DFT results

* amorphous InZnO_x (In/Zn = 5/1), In atom (bonded to 6 O; 3.89 Å from the defect) at interstitial H (charge -1; as H on metal; nearest metals In at 1.8 Å, In at 2.2 Å, In at 2.8 Å, In at 3.0 Å and In at 3.3 Å): DFT-r2SCAN (remark: such values missed their lab check, which had only other elements; a learned potential made the glass; the structure isn't a minimum in HSE06; usually not the lowest form at this charge; the sign means little, as η is near 1) nuclear quadrupole interaction constant C_Q(¹¹⁵In) -214 MHz, η_Q 0.93
* a-In–Ga–Zn–O with cation ratio In:Ga:Zn = 2:1:3, In atom (bonded to 5 O; 3.77 Å from the defect) at interstitial H (charge +1; as a hydroxyl; nearest metals Ga at 2.5 Å, In at 2.5 Å, Ga at 2.8 Å, Zn at 2.9 Å and In at 2.9 Å): HSE06 on r²SCAN geometries (remark: such values missed their lab check, which had only other elements; a learned potential made the glass) nuclear quadrupole interaction constant C_Q(¹¹⁵In) -150 MHz
* amorphous InGaO_x (In/Ga = 2/1), In atom (bonded to 5 O at 2.03 to 2.30 Å), defect-free quenched configuration #3: r²SCAN with semicore states (remark: such values missed their lab check, which had only other elements; a learned potential made the glass) nuclear quadrupole interaction constant C_Q(¹¹⁵In) -379 MHz
* amorphous In-Ga oxide (In:Ga = 1:1), In atom (bonded to 5 O; to 6 O without the defect; 2.62 Å from the defect) at an O vacancy holding one H (charge -1; as H on metal; the missing O was bonded to 3 In and 1 Ga; nearest metals Ga at 1.9 Å, In at 2.4 Å, In at 2.6 Å, In at 2.7 Å and In at 3.1 Å): LAK on r²SCAN geometries (remark: such values missed their lab check, which had only other elements; a learned potential made the glass; it may ionize in a larger cell; metals trap two of the electrons, and in HSE06 such forms are almost never as stable as charge +1; includes a lasting rearrangement of the glass) nuclear quadrupole interaction constant C_Q(¹¹⁵In) 217 MHz